Simulation summary

When Ag2S (Cmcm) (-1.5% biaxial strain in the (001) plane) is calculated with RPBE, the theoretical E_gap is 1.25 eV. Measurements on unstrained Ag2S (P21/c) find a band gap of 1.1 eV (approximate value).